Lu3O3SCl in #166, gap: HSE06, wavelength: 589, thickness: 500 | r2SCAN+rVV10 with independent particles and HSE06's gap, at long wavelengths | long-wavelength refractive index (IPA) 2.09 | long-wavelength birefringence in the independent-particle approximation 0.014